Mn3Al (P21)
functional: DFT (r2SCAN)
formation energy: -0.14 eV/atom

Ba1 La1 Mo1 O6 Ti1 (Pc)
functional: DFT (r2SCAN)
formation energy: -3.10 eV/atom

Cd2 Mn3 O8 (C2/m)
functional: DFT (r2SCAN)
formation energy: -1.85 eV/atom

Ba1 Bi2 Na5 (I41/amd)
functional: DFT (r2SCAN)
formation energy: -0.48 eV/atom

Be1 Ni2 Zn1 (Fm-3m)
functional: DFT (r2SCAN)
formation energy: -0.26 eV/atom

F3 Pb1 Rb1 (Cmcm)
functional: r2SCAN+rVV10
formation energy: -2.69 eV/atom

Cu1 H6 O6 Si1 (P1)
functional: r2SCAN+rVV10
formation energy: -1.40 eV/atom

Bi2 F5 Li3 O2 (Cmc21)
functional: DFT (r2SCAN)
formation energy: -2.53 eV/atom

LaSI (P63mc)
functional: r2SCAN+D4
formation energy: -2.10 eV/atom

Ni1 P1 Pa1 (P63/mmc)
functional: DFT (PBEsol)
formation energy: -1.15 eV/atom

Ba1 F6 Ge1 (R-3m)
functional: DFT (r2SCAN)
formation energy: -3.37 eV/atom

N2 Nb1 Zr2 (P4/nmm)
functional: DFT (r2SCAN)
formation energy: -1.55 eV/atom

Cr1 Si1 Ti1 (P4/nmm)
functional: DFT (PBE)
formation energy: -0.53 eV/atom

Bi4 O5 Se1 (P2/c)
functional: r2SCAN+D4
formation energy: -1.19 eV/atom

Co1 Fe1 H2 O4 (Pm)
functional: r2SCAN+rVV10
formation energy: -1.33 eV/atom

Ca1 Te3 Tl4 (I4/mcm)
functional: r2SCAN+rVV10
formation energy: -0.72 eV/atom

Cd1 F6 K2 Pd1 (Fm-3m)
functional: DFT (r2SCAN)
formation energy: -2.38 eV/atom

Br2 Cl4 Mo1 (C2/m)
functional: HSEsol
formation energy: -0.65 eV/atom

Mn2 S10 Sc7 (C2/m)
functional: DFT (r2SCAN)
formation energy: -1.94 eV/atom

W2Re4B3 (Pbcn)
functional: DFT (r2SCAN)
formation energy: -0.01 eV/atom

Lu2IrIn (Fm-3m)
functional: DFT (r2SCAN)
formation energy: -0.68 eV/atom

Ba1 Ge1 K2 S4 (C2), treated as non-magnetic
functional: DFT (r2SCAN)
formation energy: -1.41 eV/atom

C2 Mn1 N2 Pd1 (R-3m)
functional: DFT (r2SCAN)
formation energy: 0.12 eV/atom

B1 F4 K1 (P6222)
functional: DFT (PBE)
formation energy: -3.02 eV/atom
observed: B1 F4 K1 (Pnma): formation enthalpy -1887 kJ/mol (single crystal, 298 K, reaction calorimetry)